First-principles data

When an Al vacancy defect in θ-Al2O3 in C2/m (on the Al site with 4 O neighbours at a mean 1.77 Å, net spin 3 μB at charge 0 and 2 μB at charge -1) is calculated with DD-r²SCAN (remark: the spin is unsure; such values missed their lab check), the E(q = 0, R_eq of q = -1) − E(q = 0, R_eq of q = 0) is 1.46 eV, the HR factor, q = 0, starting at the q = -1 geometry is 23, the effective vibrational energy ħΩ of the charge 0 state along the 0/-1 configuration coordinate is 57 meV, the E(q = -1, R_eq of q = 0) − E(q = -1, R_eq of q = -1) is 1.81 eV, the HR factor, q = -1, starting at the q = 0 geometry is 27 and the effective vibrational energy ħΩ of the charge -1 state along the 0/-1 configuration coordinate is 61 meV.

We ran HISS on a pair made of N at an interstitial site and substitutional As in Si-I (net spin 1 μB at charge +1 and 0 μB at charge 0) (remark: one charge is never the lowest (negative U); such values missed their lab check) and found that its E(q = +1, R_eq of q = 0) − E(q = +1, R_eq of q = +1) is 0.38 eV, its HR factor, q = +1, starting at the q = 0 geometry is 23, its effective vibrational energy ħΩ of the charge +1 state along the +1/0 configuration coordinate is 17 meV, its E(q = 0, R_eq of q = +1) − E(q = 0, R_eq of q = 0) is 0.55 eV, its HR factor, q = 0, starting at the q = +1 geometry is 17 and its effective vibrational energy ħΩ of the charge 0 state along the +1/0 configuration coordinate is 32 meV.

When a pair made of F at an interstitial site and a Hf-for-Si substitution in α-quartz SiO2 (net spin 0 μB at charge +1 and 1 μB at charge 0, in a metastable form at charge 0) is calculated with HISS (remark: it has rearranged away from the named sites; the same atoms are lower as another defect; a lower electronic state was found; such values missed their lab check), the E(q = +1, R_eq of q = 0) − E(q = +1, R_eq of q = +1) is 3.10 eV and the E(q = 0, R_eq of q = +1) − E(q = 0, R_eq of q = 0) is 7.17 eV.

When a vacancy of Ge next to interstitial O in zinc-blende SiGe in F-43m (an ordered alloy, net spin 1 μB at charge -1 and 0 μB at charge -2) is calculated with DD-r²SCAN (remark: the same atoms are lower as another defect; such values missed their lab check), the E(q = -1, R_eq of q = -2) − E(q = -1, R_eq of q = -1) is 0.15 eV, the HR factor, q = -1, starting at the q = -2 geometry is 9.8, the effective vibrational energy ħΩ of the charge -1 state along the -1/-2 configuration coordinate is 15 meV, the E(q = -2, R_eq of q = -1) − E(q = -2, R_eq of q = -2) is 0.15 eV, the HR factor, q = -2, starting at the q = -1 geometry is 9.9 and the effective vibrational energy ħΩ of the charge -2 state along the -1/-2 configuration coordinate is 15 meV.

We ran DFT (r2SCAN) on a Sc-for-Hf substitution in hafnium oxide HfO2 in Pca21 (net spin 2 μB at charge +1 and 1 μB at charge 0) (remark: the same atoms are lower as another defect; one charge would lose its carrier to a band; from an extrapolated curve; such values missed their lab check) and found that its E(q = +1, R_eq of q = 0) − E(q = +1, R_eq of q = +1) is 0.61 eV and its HR factor, q = +1, starting at the q = 0 geometry is 19.

When a Pd-for-Cd substitution in wurtzite CdSe in P63mc is calculated with DD-RSH-CAM (remark: unreliable, as a larger cell changes the relaxation energy greatly), the relaxation energy E_rel (hole capture, initial charge -1) is 0.25 eV and the average vibrational quantum for hole capture by a center of charge -1 is 20 meV.

When an Ir-for-Ga substitution in cubic GaAs (net spin 1 μB at charge +1 and 2 μB at charge 0) is calculated with DFT (r2SCAN) (remark: the spin is unsure; such values missed their lab check), the E(q = +1, R_eq of q = 0) − E(q = +1, R_eq of q = +1) is 0.11 eV, the HR factor, q = +1, starting at the q = 0 geometry is 8.1, the effective vibrational energy ħΩ of the charge +1 state along the +1/0 configuration coordinate is 13 meV, the E(q = 0, R_eq of q = +1) − E(q = 0, R_eq of q = 0) is 0.12 eV, the HR factor, q = 0, starting at the q = +1 geometry is 8.2 and the effective vibrational energy ħΩ of the charge 0 state along the +1/0 configuration coordinate is 13 meV.

We ran DFT (r2SCAN) on a pair made of an In vacancy defect and a N-for-O substitution in cubic In2O3 (on the In site with 6 O neighbours at a mean 2.19 Å, net spin 1 μB at charge +1 and 2 μB at charge 0, in a metastable form at charge +1) (remark: one charge is never the lowest (negative U); such values missed their lab check) and found that its E(q = +1, R_eq of q = 0) − E(q = +1, R_eq of q = +1) is 0.97 eV, its HR factor, q = +1, starting at the q = 0 geometry is 37, its effective vibrational energy ħΩ of the charge +1 state along the +1/0 configuration coordinate is 22 meV and its effective vibrational energy ħΩ of the charge 0 state along the +1/0 configuration coordinate is 25 meV.

We ran hybrid DFT (HSE06) on a pair made of a P-for-C substitution and a Mg-for-Si substitution in 4H-SiC (on the quasi-cubic site of C and the quasi-cubic site of Si, net spin 2 μB at charge +1 and 1 μB at charge 0) (remark: the spin is unsure; such values missed their lab check) and found that its E(q = +1, R_eq of q = 0) − E(q = +1, R_eq of q = +1) is 0.36 eV, its HR factor, q = +1, starting at the q = 0 geometry is 5.8, its effective vibrational energy ħΩ of the charge +1 state along the +1/0 configuration coordinate is 53 meV, its E(q = 0, R_eq of q = +1) − E(q = 0, R_eq of q = 0) is 0.39 eV, its HR factor, q = 0, starting at the q = +1 geometry is 6.1 and its effective vibrational energy ħΩ of the charge 0 state along the +1/0 configuration coordinate is 57 meV.

We ran hybrid DFT (HSE06) on C on O's site next to interstitial H in beta-Ga2O3 in C2/m (on the O site with 3 Ga neighbours at a mean 1.91 Å, net spin 0 μB at charge +3 and 1 μB at charge +2, in a metastable form at charge +3) (remark: it has rearranged away from the named sites; one charge is never the lowest (negative U); such values missed their lab check) and found that its E(q = +3, R_eq of q = +2) − E(q = +3, R_eq of q = +3) is 1.65 eV, its HR factor, q = +3, starting at the q = +2 geometry is 47, its effective vibrational energy ħΩ of the charge +3 state along the +3/+2 configuration coordinate is 31 meV, its E(q = +2, R_eq of q = +3) − E(q = +2, R_eq of q = +2) is 1.56 eV, its HR factor, q = +2, starting at the q = +3 geometry is 45 and its effective vibrational energy ħΩ of the charge +2 state along the +3/+2 configuration coordinate is 31 meV.

We ran HISS on C on O's site in MgO in Fm-3m (net spin 2 μB at charge +2 and 3 μB at charge +1) (remark: one charge is never the lowest (negative U); a lower electronic state was found; such values missed their lab check) and found that its E(q = +1, R_eq of q = +2) − E(q = +1, R_eq of q = +1) is 5.23 eV.

When Cu on Zn's site next to a vacancy of Zn in wurtzite ZnO in P63mc (net spin 4 μB at charge +1 and 3 μB at charge 0) is calculated with hybrid DFT (HSE06) (remark: the spin is unsure; such values missed their lab check), the E(q = +1, R_eq of q = 0) − E(q = +1, R_eq of q = +1) is 0.54 eV, the HR factor, q = +1, starting at the q = 0 geometry is 17, the effective vibrational energy ħΩ of the charge +1 state along the +1/0 configuration coordinate is 23 meV, the E(q = 0, R_eq of q = +1) − E(q = 0, R_eq of q = 0) is 0.72 eV, the HR factor, q = 0, starting at the q = +1 geometry is 21 and the effective vibrational energy ħΩ of the charge 0 state along the +1/0 configuration coordinate is 29 meV.

We ran DD-r²SCAN on a Co-for-Ge substitution in rutile GeO2 (net spin 0 μB at charge -1 and 1 μB at charge -2, in a metastable form at charge -2) (remark: a lower electronic state was found; such values missed their lab check) and found that its E(q = -1, R_eq of q = -2) − E(q = -1, R_eq of q = -1) is 1.22 eV, its HR factor, q = -1, starting at the q = -2 geometry is 17, its effective vibrational energy ħΩ of the charge -1 state along the -1/-2 configuration coordinate is 69 meV, its E(q = -2, R_eq of q = -1) − E(q = -2, R_eq of q = -2) is 1.22 eV, its HR factor, q = -2, starting at the q = -1 geometry is 17 and its effective vibrational energy ħΩ of the charge -2 state along the -1/-2 configuration coordinate is 65 meV.

When an Ir-for-Zr substitution in m-ZrO2 (net spin 2 μB at charge +1 and 1 μB at charge 0) is calculated with hybrid DFT (HSE06) (remark: the spin is unsure; such values missed their lab check), the E(q = +1, R_eq of q = 0) − E(q = +1, R_eq of q = +1) is 0.83 eV, the HR factor, q = +1, starting at the q = 0 geometry is 16, the effective vibrational energy ħΩ of the charge +1 state along the +1/0 configuration coordinate is 44 meV, the E(q = 0, R_eq of q = +1) − E(q = 0, R_eq of q = 0) is 0.86 eV, the HR factor, q = 0, starting at the q = +1 geometry is 17 and the effective vibrational energy ħΩ of the charge 0 state along the +1/0 configuration coordinate is 42 meV.

When a vacancy of O next to interstitial H in HfZrO4 in Pc (on the O site with 2 Hf + 2 Zr neighbours at a mean 2.19 Å, net spin 0 μB at charge -1 and 1 μB at charge -2, in a metastable form at charge -2) is calculated with DD-r²SCAN (remark: such values missed their lab check), the E(q = -1, R_eq of q = -2) − E(q = -1, R_eq of q = -1) is 0.89 eV, the HR factor, q = -1, starting at the q = -2 geometry is 24, the effective vibrational energy ħΩ of the charge -1 state along the -1/-2 configuration coordinate is 29 meV and the effective vibrational energy ħΩ of the charge -2 state along the -1/-2 configuration coordinate is 27 meV.

When a pair made of a N vacancy defect and a Ge-for-Al substitution in wurtzite AlN in P63mc (net spin 0 μB at charge +2 and 1 μB at charge +1) is calculated with DFT (r2SCAN) (remark: such values missed their lab check), the E(q = +2, R_eq of q = +1) − E(q = +2, R_eq of q = +2) is 0.90 eV, the HR factor, q = +2, starting at the q = +1 geometry is 27, the effective vibrational energy ħΩ of the charge +2 state along the +2/+1 configuration coordinate is 28 meV, the E(q = +1, R_eq of q = +2) − E(q = +1, R_eq of q = +1) is 1.01 eV, the HR factor, q = +1, starting at the q = +2 geometry is 26 and the effective vibrational energy ħΩ of the charge +1 state along the +2/+1 configuration coordinate is 34 meV.